First-principles data

| Formula | System | Functional | Hirshfeld charge on the Pt atom [e] | Hirshfeld charge on the methylcyclopentadienyl ligand [e] | Hirshfeld charge on the lone H on the central Pt [e] | Hirshfeld charge on each methyl ligand [e] |
|---|---|---|---|---|---|---|
| gaseous Pt(MeCp)HMe2 | name: hydridodimethyl(methylcyclopentadienyl)platinum | ωB97X-D3(BJ) | 0.41 | -0.09 | -0.05 | -0.14 |